{"compound": "amorphous mixed oxide of indium, gallium and zinc in the atomic proportions 2:1:1", "system": "H atom (neighbours In at 1.85 Å (which has 4 O), In at 2.09 Å (5 O); nearest O at 2.94 and 2.97 Å) at an O vacancy holding two H (charge 0; as two H on metals; the missing O was bonded to 4 In; nearest metals In at 1.9 Å, In at 2.4 Å, In at 2.6 Å, In at 3.5 Å and In at 3.6 Å)", "method": "LAK on r2SCAN geometries", "remark": "such values missed their lab check, which had only other elements; a learned potential made the glass; includes a lasting rearrangement of the glass", "²H C_Q [MHz]": 0.054, "quadrupolar asymmetry parameter η_Q": 0.14}
{"compound": "a-InGaZnO4 cooled at a rate of 270 × 10¹² K/s", "system": "H atom (of a hydroxyl; nearest O at 1.014 and 1.64 Å; its O has Ga at 1.92 Å (which has 4 O), Ga at 2.12 Å (5 O), Zn at 2.28 Å (5 O)) at interstitial H (charge -1; as a hydroxyl; nearest metals Ga at 2.5 Å, Ga at 2.6 Å, Zn at 2.6 Å, In at 2.7 Å and Ga at 2.8 Å)", "method": "LAK on r2SCAN geometries", "remark": "such values missed their lab check, which had only other elements; a learned potential made the glass; it may ionize in a larger cell; metals trap two of the electrons, and in HSE06 such forms are almost never as stable as charge +1; includes a lasting rearrangement of the glass", "²H C_Q [MHz]": 0.161, "quadrupolar asymmetry parameter η_Q": 0.09}
{"compound": "amorphous In-Ga oxide (In:Ga = 2:1)", "system": "H atom (neighbours In at 1.82 Å (which has 6 O), In at 2.22 Å (5 O); nearest O at 2.64 and 2.72 Å) at an O vacancy holding one H (charge +1; as H on metal; the missing O was bonded to 2 In and 1 Ga; nearest metals In at 2.0 Å, In at 2.1 Å, Ga at 2.8 Å, In at 3.1 Å and Ga at 3.2 Å)", "method": "r2SCAN", "remark": "such values missed their lab check, which had only other elements; a learned potential made the glass; includes a lasting rearrangement of the glass", "²H C_Q [MHz]": 0.045, "quadrupolar asymmetry parameter η_Q": 0.39}
{"compound": "glassy In2O3", "system": "H atom (neighbours In at 1.75 Å (which has 5 O), In at 2.26 Å (5 O); nearest O at 2.33 and 2.45 Å) at interstitial H (charge -1; as H on metal; nearest metals In at 1.8 Å, In at 2.3 Å, In at 2.5 Å, In at 2.5 Å and In at 3.2 Å)", "method": "HSE06 on r2SCAN geometries", "remark": "such values missed their lab check, which had only other elements; a learned potential made the glass; usually not the lowest form at this charge", "²H C_Q [MHz]": 0.062, "quadrupolar asymmetry parameter η_Q": 0.02}
{"compound": "amorphous mixed oxide of indium, gallium and zinc in the atomic proportions 1:1:2", "system": "H atom (neighbours Ga at 1.66 Å (which has 3 O), Zn at 1.77 Å (3 O); nearest O at 2.79 and 2.84 Å) at an O vacancy holding one H (charge +1; as H on metal; the missing O was bonded to 1 Ga and 2 Zn; nearest metals Ga at 1.8 Å, Zn at 2.0 Å, Zn at 2.5 Å, Zn at 3.5 Å and Zn at 3.7 Å)", "method": "LAK on r2SCAN geometries", "remark": "such values missed their lab check, which had only other elements; a learned potential made the glass", "²H C_Q [MHz]": 0.070, "quadrupolar asymmetry parameter η_Q": 0.27}
{"compound": "amorphous mixed oxide of indium, gallium and zinc in the atomic proportions 2:1:2", "system": "H atom (neighbours In at 1.90 Å (which has 6 O), In at 2.01 Å (5 O); nearest O at 2.45 and 2.62 Å) at interstitial H (charge -1; as H on metal; nearest metals In at 1.9 Å, In at 2.0 Å, Zn at 3.1 Å, Zn at 3.2 Å and In at 3.3 Å)", "method": "HSE06 on r2SCAN geometries", "remark": "such values missed their lab check, which had only other elements; a learned potential made the glass; the structure isn't a minimum in HSE06; usually not the lowest form at this charge", "²H C_Q [MHz]": 0.037, "quadrupolar asymmetry parameter η_Q": 0.71}
{"compound": "amorphous mixed oxide of indium, gallium and zinc in the atomic proportions 4:2:3", "system": "H atom (neighbours Ga at 1.56 Å (which has 3 O), Ga at 1.91 Å (3 O); nearest O at 2.48 and 2.50 Å; H at 2.08 Å) at an O vacancy holding two H (charge 0; as two H on metals; the missing O was bonded to 2 In and 2 Ga; nearest metals Ga at 1.7 Å, Ga at 2.2 Å, In at 2.4 Å, In at 2.4 Å and Zn at 3.6 Å)", "method": "HSE06 on r2SCAN geometries", "remark": "such values missed their lab check, which had only other elements; a learned potential made the glass", "²H C_Q [MHz]": 0.086, "quadrupolar asymmetry parameter η_Q": 0.20}
{"compound": "amorphous mixed oxide of indium, gallium and zinc in the atomic proportions 4:1:1", "system": "H atom (neighbours In at 1.85 Å (which has 5 O), In at 1.97 Å (5 O); nearest O at 2.46 and 2.50 Å) at an O vacancy holding one H (charge -1; as H on metal; the missing O was bonded to 4 In; nearest metals Ga at 1.7 Å, In at 1.7 Å, In at 1.8 Å, In at 3.2 Å and Zn at 3.6 Å)", "method": "r2SCAN", "remark": "such values missed their lab check, which had only other elements; a learned potential made the glass; it may ionize in a larger cell; metals trap two of the electrons, and in HSE06 such forms are almost never as stable as charge +1", "²H C_Q [MHz]": 0.061, "quadrupolar asymmetry parameter η_Q": 0.05}